Computed values

When Ca2NiAlO5 (Ima2) is calculated with r2SCAN, the rigidity modulus is 67 GPa and the tensile modulus is 175 GPa.
When SrLaAl₄ (R3̄m, no. 166) (elements: metals) is calculated with r2SCAN, the lowest antisite pair formation energy is 0.04 eV.
We ran r2SCAN on ScZrN2 (P4/mmm) (anion: N) and found that its energy change on hydrolysis to give NH₃ is -1.45 eV per H₂O.
We ran r2SCAN on a (0001)-oriented KAl(SO₄)₂ surface (P3̄m1, no. 164) and found that its ionisation energy is 5.99 eV.